DFT results

Ag1 Ca2 Cu1 P2 (P-6m2) | HSE06 hybrid DFT | calculated energy gap 0.68 eV
Ag1 Cu1 Ga2 S2 Se2 (P1), on the lattice of CuAgIn2S2Se2 | HSE06 hybrid DFT | calculated energy gap 1.25 eV
Ge2 La1 Ni2 (I4/mmm) | SCAN+rVV10 | density of states N(E) averaged over approximately EF ± 0.2 eV 0.763 states/eV per atom
Al2NP (Pmn21) | r2SCAN meta-GGA | calculated energy gap 0.68 eV